First-principles data

When LaCl3·THF(g) → LaCl3(g) + THF(g) (thf: tetrahydrofuran) is calculated with B2GP-PLYP-D3(BJ)//ωB97X-D3(BJ) (remark: not checked against measurements), the energy required to break the bond at T = 0 K is 1.49 eV.

We ran r²SCAN with HSE06 band edges on a Cd atom occupying a Zn lattice site (Cd_Zn) in ZnSe (Δμi = 0 for all elements, relative to the elemental phases) (remark: not checked against measurements) and found that its formation energy ΔEf with the Fermi level at the center of the bandgap is 0.31 eV and its defect charge state q (EF at midgap) is 0.00 e.